First-principles data

crystal  symmetry  system  functional  enthalpy of formation [eV per atom]
Ca6Sc15Th2HfO32  Pm  -  r²SCAN  -3.60
Ta<sub>2</sub>Ti<sub>2</sub>NaN<sub>5</sub>  C2/m  -  r²SCAN  -1.40
OsSbP  P2<sub>1</sub>/c  -  HSE  -0.35
BeTiSi  Pnma  -  r²SCAN  -0.59
ScBO  R-3m  -  r²SCAN  -2.15
Ni18SiSb17  P-62m  -  r²SCAN  -0.25
NaLi3TiTeSe3  Pnma, no. 62  spin-restricted  r2SCAN+rVV10  -1.27
K3Na2In4I9  Immm  -  r2SCAN+rVV10  -1.11